DFT results

Q: What does revPBE give for ScInAlGaN4 (Pm) (remark: doubtful: it includes the strain energy of another functional's geometry)?
A: The energy of mixing from ScInGa2N4 and ScInAl2N4 in the Pm structure is -0.949 meV/atom.